With DFT-PBEsol, we obtain for VMn4P4 (space group I4/m) a calculated band gap of 0.00 eV.

With DD-r2SCANH with spin-orbit coupling, we obtain for orthorhombic SrLuCuS<sub>3</sub> (space group Cmcm) a calculated band gap of 2.57 eV.

With r2SCAN+rVV10, we obtain for tetragonal Pb<sub>2</sub>OF<sub>2</sub> (space group P4<sub>2</sub>/mcm) a calculated band gap of 3.04 eV.

Calculations on orthorhombic Cs<sub>2</sub>HgGe<sub>4</sub> (space group Pmmn) with hybrid DFT (HSE06) yield a calculated band gap of 0.99 eV.

Calculations on Cs2NaInF6 (space group Fm-3m) with hybrid DFT (HSE06) yield a calculated band gap of 7.91 eV.

With DFT (r2SCAN), we obtain for rhombohedral CoPd<sub>12</sub>B<sub>6</sub> (space group R-3) a calculated band gap of 0.00 eV.

With DFT (r2SCAN), we obtain for tetragonal LiNi<sub>2</sub>Zn<sub>5</sub> (space group P4/mmm) a calculated band gap of 0.00 eV.

Calculations on BaPtTe2 (space group Cmcm) with r2SCAN+rVV10 yield a calculated band gap of 0.00 eV.